Calculated properties

crystal; symmetry; case; theory; fraction of the ballistic conductance carried by surface states (more than 75% of their weight within 5 Å of the surface) [%]
hexagonal MoP; #187; self-supporting film (orientation (0001), thickness 3.02 nm), 19-atomic-layer slab, Mo termination on both surfaces, ordered H overlayer adsorbed on the upper one at a coverage of 5.5 atoms/nm², 300 K, current ∥ [11-20], atomic-sphere projection; r2SCAN; 13
cubic PtAl; #198; self-supporting film (orientation (100), thickness 4.88 nm), 40 atomic planes, Al/Pt-terminated top and bottom, each cut 0.92 Å above the next Al/Pt plane, 300 K, J ∥ higher-σ in-plane <100> axis, site-projected within atomic spheres; r2SCAN; 27
hexagonal Co; #194; self-supporting film (orientation (0001), thickness 3.96 nm), decomposed using atomic-sphere projections, conduction along [11-20] at 300 K, film of 20 atomic planes; PBEsol; 1